DFT results

rev-vdW-DF2 run on reaction Mo((CH3)3CN)2(N(CH3)2)* → Mo((CH3)3CN)2* + N(CH3)2* on Mo/N-terminated β-Mo2N(001) (remark: the program warned about an electronic state) finished: Mo-N distance in the transition state (breaking bond) = 3.39 Å, magnitude of the transition state's imaginary frequency (rigid slab) = 94 cm-1, net Bader charge on the adsorbate in the transition state = -1.29 e, zero-point correction to the forward barrier = -0.07 eV